At the DFT (LDA) level, a two-dimensional (2D) nanosheet of ordered Hf₀.₅Zr₀.₅Se₂ shows an ionization potential of 5.6 eV.